Formula, Space group, Functional, Reflectance (450 nm) [%], Reflectance (550 nm) [%], Reflectance (633 nm) [%], Reflectance (650 nm) [%]
CaLa2Pt9, "R-3m, No. 166", r²SCAN, 51, 56, 59, 59
Sc3SiTe2, "C2/m, No. 12", r²SCAN, 37, 38, 41, 42
Cu6TiTaS8, "P-4m2, No. 115", r²SCAN, 31, 22, 21, 21
ZrNi4Al2, "P21/m, No. 11", r²SCAN, 50, 49, 54, 55
SmCd2, "P6/mmm, No. 191", r²SCAN, 45, 45, 55, 57
Nb4Ru, C2/m, r²SCAN, 59, 64, 66, 67
Ba2PtCu, "P21/m, No. 11", r²SCAN, 39, 41, 44, 45
BaZn2Al6, "P4/mmm, No. 123", r²SCAN, 81, 79, 77, 77
TiRuP, "Pnma, No. 62", r²SCAN, 51, 54, 55, 56
Nb4SnC2N, P-6m2, r²SCAN, 48, 51, 52, 52
Y2Rh4ZnGa3, P-4m2, r²SCAN, 58, 55, 56, 57
Bi3Se4, "C2/m, No. 12", r²SCAN+rVV10, 53, 50, 45, 45